Simulation summary

| compound | symmetry | method | result |
|---|---|---|---|
| Y₅PdSe₄ | #12 | r2SCAN meta-GGA | interband ε2 at 0.5 eV 60; interband ε2 at 0.75 eV 41; interband ε2 at 1 eV 27; interband ε2 at 1.25 eV 16; interband ε2 at 1.5 eV 12; interband ε2 at 2 eV 6.1 |
| Zn₇Ga₂ | #162 | r2SCAN meta-GGA | interband ε2 at 0.5 eV 247; interband ε2 at 0.75 eV 64; interband ε2 at 1 eV 36; interband ε2 at 1.25 eV 33; interband ε2 at 1.5 eV 20; interband ε2 at 2 eV 11 |
| Mg₂Ag₃Al | #63 | r2SCAN meta-GGA | interband ε2 at 0.5 eV 49; interband ε2 at 0.75 eV 26; interband ε2 at 1 eV 17; interband ε2 at 1.25 eV 14; interband ε2 at 1.5 eV 14; interband ε2 at 2 eV 25 |
| Ti₃InN | #63 | r2SCAN meta-GGA | interband ε2 at 3 eV 14; interband ε2 at 5 eV 8.8 |
| Sr₂NiPtIn₄ | #38 | r2SCAN meta-GGA | interband ε2 at 3 eV 12; interband ε2 at 5 eV 4.5 |
| TaPd₃Au₂ | #65 | r2SCAN meta-GGA | interband ε2 at 3 eV 25; interband ε2 at 5 eV 6.2 |
| Hf₁₀Ge₇ | #162 | r2SCAN meta-GGA | interband ε2 at 3 eV 15; interband ε2 at 5 eV 11 |
| Sr₂Ca₂Pt₃ | #166 | r2SCAN meta-GGA | interband ε2 at 3 eV 7.8; interband ε2 at 5 eV 4.3 |